Computed values

crystal  case  method  remark  result
α-cristobalite SiO2(101) surface with 4.9 single silanol groups per nm²  band of the bend of OH bonded to Si (mixed with the Si-O stretch of OH bonded to Si; the lower in wavenumber of 2 such; 2 modes per cell) at the reacting site before the step O-H* + MoOCl4 → O-MoOCl3* + HCl, 1.6 nm² cell  r2SCAN+rVV10  not checked against measurements  absolute IR intensity A per cell (E-field perpendicular to the surface) 1.5 km/mol
clean α-Al2O3(0001) surface  band of the rock of CH3 bonded to N (the 2nd highest in wavenumber of 3 such; one mode per cell) at the reacting site after the step SiMe3(NMe2) → SiMe3* + NMe2*, 1.4 nm² cell  rev-vdW-DF2  not checked against measurements; the product may have lower forms  absolute IR intensity A per cell (E-field perpendicular to the surface) 4.2 km/mol
AlN(10-10) with 1 ML NH2 atop surface Al and 1 ML H atop surface N (one per site)  band of the rock of CH3 bonded to C (mixed with the rock of CH3 bonded to N; the highest in wavenumber of 3 such; 3 modes per cell) at the reacting site after the step N-H* + Hf(NEtMe)4 → N-Hf(NEtMe)3* + HNEtMe, 0.9 nm² cell  DFT (PBEsol)  not checked against measurements; the product may have lower forms; rough, from few k-points  in-plane IR intensity per cell (x + y) 84 km/mol
clean Si(001)-(2×1) surface  band of the Si-Si stretch of SiH3 bonded to Si (mixed with the motion of the slab's own bonds; one mode per cell) at the reacting site after the step SiH4(g) → SiH3* + H* (at the two atoms of one dimer (bare Si and bare Si)), 2.4 nm² cell  r2SCAN+rVV10  not checked against measurements; this method's intensities are noisy on Si and Ge, and weak ones by twofold or more; the product may have lower forms  absolute IR intensity A per cell (E-field perpendicular to the surface) 0.3 km/mol
β-Si3N4(0001) with 6.0 NH2 and 6.0 NH per nm²  band of the symmetric N-H stretch of weakly hydrogen-bonded NH2 bonded to Si (4 modes per cell) at the reacting site before the step N-H* + SiMe3(NMe2) → N-SiMe2(NMe2)* + CH4, 1.5 nm² cell  rev-vdW-DF2  not checked against measurements  absolute IR intensity A per cell (E-field perpendicular to the surface) 0.1 km/mol
clean Ru(0001) surface  band of the skeletal bend at B bonded to two F and Ru (mixed with the skeletal bend at Ru bonded to B and 9 Ru; the lower in wavenumber of 2 such; one mode per cell) at the reacting site before the step F* + BF2* → BF3 (earlier: BF3 dissociates at its bond to F), 1.0 nm² cell  DFT (PBEsol)  not checked against measurements  absolute IR intensity A per cell (E-field perpendicular to the surface) 0.0 km/mol
bare Mo(110)  band of the in-plane vibration of H bonded to three Mo (the lower in wavenumber of 2 such; one mode per cell) at the reacting site before the step F* + H* → HF (earlier: HF dissociates at a bond to H), 1.1 nm² cell  rev-vdW-DF2  not checked against measurements  absolute IR intensity A per cell (E-field perpendicular to the surface) 0.2 km/mol
Ge(100)-(2×1):H with one H bonded to each Ge of every dimer  band of the antisymmetric N-C stretch of CH3 bonded to N (mixed with the skeletal bend at Ge bonded to three Ge and N; rock of CH3 bonded to N; one mode per cell) at the reacting site after the step Ge-H* + SiMe3(NMe2) → Ge-NMe2* + SiHMe3, 1.3 nm² cell  r2SCAN+rVV10  not checked against measurements; this method's intensities are noisy on Si and Ge, and weak ones by twofold or more; the product may have lower forms  absolute IR intensity A per cell (E-field perpendicular to the surface) 3.0 km/mol
hydroxylated m-HfO2(-111) with 2.3 terminal and 2.3 bridging OH groups per nm²  band of the skeletal bend at C bonded to C and three F (mixed with the skeletal bend at C bonded to C and two O; the 3rd highest in wavenumber of 4 such; 3 modes per cell) at the reacting site after the step OH* + CF3COOH → O2CCF3* + H2O, 1.3 nm² cell  r2SCAN+rVV10  not checked against measurements; the product may have lower forms  absolute IR intensity A per cell (E-field perpendicular to the surface) 11 km/mol